tetragonal K₂LiAg₃V₂O₈ (space group P-4), ε_biax = -1% in the (001) plane; PET-OMat-S+D3(BJ) (machine-learned potential); strain energy: 0.437 meV/atom; mean in-plane stress σ∥ (positive = tensile): -0.440 GPa
rhombohedral SnS₂ (tin disulfide) (space group R-3m), ε_biax = +1.5% in the (10-10) plane; PET-MAD-S 1.6+D3(BJ) (machine-learned potential); strain energy: 2.552 meV/atom; mean in-plane stress σ∥ (positive = tensile): 1.135 GPa
rhombohedral ordered Mg₀.₂Cd₀.₈S₀.₈Te₀.₂ (space group R3m), uniaxial strain ε = -1.2% along [0001]; r2SCAN meta-GGA; strain energy: 0.759 meV/atom; tension-positive uniaxial stress: -0.753 GPa
X2-yttrium orthosilicate, ε_biax = +1.5% in the (010) plane; DFT (PBEsol); strain energy: 4.237 meV/atom; mean in-plane stress σ∥ (positive = tensile): 3.594 GPa